## LiSi₂N₃ [No. 36], neutral Si vacancy defect (Vac_Si), supercell of 36 atoms
PBEsol results
net spin moment of the cell: 4 μB
largest spin moment on one atom: 0.899 μB

## PbCl2-type CaF₂, neutral F vacancy defect (Vac_F) (3-fold site), supercell of 24 atoms
PBEsol results
net spin moment of the cell: 1 μB
largest spin moment on one atom: 0.035 μB

## Li2GaAlO4 [C2221], Sn substituting for Ga, 1 in 4
PW91 results
net spin moment of the cell: 0.926 μB
largest spin moment on one atom: 0.259 μB

## In2GaAlAs4 [R3m], neutral Ga-on-As antisite (next to 1 Al and 3 In), 32-atom cell
PBEsol results
remark: doubtful
net spin moment of the cell: 0.172 μB
largest spin moment on one atom: 0.022 μB

## MgZnSn₄O₁₀ [No. 38], N substitutional on O (N_O) (next to 3 Sn and 1 Zn), 5% N substitution
revTPSS results
net spin moment of the cell: 1 μB
largest spin moment on one atom: 0.528 μB

## Al₄Te₂SeS [No. 156], Zn substitutional on Al (Zn_Al) (site 2 of 4), on 1 of 16 sublattice sites
PBEsol+D3 results
remark: doubtful: the moment doesn't fit the electron count, so bands are partly filled on this k-mesh
net spin moment of the cell: 0.552 μB
largest spin moment on one atom: 0.041 μB

## CdMn₃Se₄ [No. 156], Bi substitutional on Se (Bi_Se) (site 4 of 4), 25% Bi doping, +2.4% biaxial strain in the (0001) plane
SCAN results
net spin moment of the cell: 14 μB
largest spin moment on one atom: 4.488 μB

## LiC [Immm], neutral Li-on-C antisite, 32-atom cell
PBE results
net spin moment of the cell: 1 μB
largest spin moment on one atom: 0.382 μB

## Ag₂O [No. 134], Pt substitutional on Ag (Pt_Ag), (001)-oriented, in-plane biaxial strain of -0.8%, 1 of 16 sites doped
mBJ results
remark: doubtful
net spin moment of the cell: 0.931 μB

## CO2 [P3121], B substituting for C, 1 in 9
PBEsol results
net spin moment of the cell: 0.985 μB
largest spin moment on one atom: 0.104 μB

## InGaAl₄N₆ [No. 156], neutral N vacancy defect (Vac_N) (site 6 of 6), supercell of 36 atoms
r2SCAN results
remark: doubtful: the moment doesn't fit the electron count, so bands are partly filled on this k-mesh
net spin moment of the cell: 0.874 μB
largest spin moment on one atom: 0.054 μB

## Ba₃CaF₄Cl₄ [No. 107], neutral Cl vacancy defect (Vac_Cl) (13-fold site), supercell of 24 atoms
WC results
net spin moment of the cell: 1 μB
largest spin moment on one atom: 0.017 μB

## Ba₃SnS₅ [No. 140], neutral Ba vacancy defect (Vac_Ba) (8-fold site), supercell of 36 atoms
PBEsol results
remark: doubtful: the moment doesn't fit the electron count, so bands are partly filled on this k-mesh
net spin moment of the cell: 1.749 μB
largest spin moment on one atom: 0.228 μB

## KNO₃ [No. 160], Ba substitutional on K (Ba_K), on 1 of 7 sublattice sites
PBE results
remark: doubtful: it relaxed to a cell whose proportions differ from the given one's by over 8%
net spin moment of the cell: 1 μB
largest spin moment on one atom: 0.070 μB

## beta-NaS, P substitutional on S (P_S), on 1 of 16 sublattice sites
r2SCAN results
net spin moment of the cell: 1 μB
largest spin moment on one atom: 0.279 μB

## WO₂, P substitutional on O (P_O) in a sheet, 4.17% P substitution
r2SCAN results
remark: doubtful: the moment doesn't fit the electron count, so bands are partly filled on this k-mesh
net spin moment of the cell: 0.555 μB
largest spin moment on one atom: 0.027 μB

## ordered MoS₀.₇₅Se₁.₂₅ [No. 156], P substitutional on Se (P_Se) (site 5 of 5), 20% P substitution
LDA results
remark: doubtful
net spin moment of the cell: 0.416 μB
largest spin moment on one atom: 0.128 μB

## Cs₂NiO₂ [No. 139], Pt substitutional on Ni (Pt_Ni), on 1 of 5 sublattice sites
LDA results
net spin moment of the cell: 6 μB
largest spin moment on one atom: 1.146 μB

## AlPb2TaO6 [Pmm2], neutral O vacancy (site 2 of 5), 40-atom cell
LAK results
net spin moment of the cell: 0.001 μB
largest spin moment on one atom: 0.000 μB

## Cd₂HgSTe₂ [No. 156], Bi substitutional on Te (Bi_Te) (next to 1 Cd and 3 Hg), on 1 of 8 sublattice sites
PBEsol results
remark: doubtful: the moment doesn't fit the electron count, so bands are partly filled on this k-mesh
net spin moment of the cell: 0.666 μB
largest spin moment on one atom: 0.134 μB

## In₂Ga₂Se₃Te, As substitutional on Se (As_Se) (site 3 of 3) in a sheet, 8.33% As substitution
PBEsol results
remark: doubtful
net spin moment of the cell: 0.500 μB
largest spin moment on one atom: 0.067 μB

## SiO₂ [No. 33], neutral Cu interstitial defect (Cuᵢ), supercell of 24 atoms
PBEsol results
net spin moment of the cell: 0.999 μB
largest spin moment on one atom: 0.238 μB

## ordered Ge₀.₅Si₂.₅N₄ [No. 82], Bi substitutional on Si (Bi_Si) (site 2 of 2), on 1 of 10 sublattice sites
LDA results
remark: doubtful
net spin moment of the cell: 0.387 μB
largest spin moment on one atom: 0.053 μB

## spinel Sn3N4 [Fd-3m], neutral Sn vacancy (6-fold site), 28-atom cell
mBJ results
net spin moment of the cell: 4 μB
largest spin moment on one atom: 0.604 μB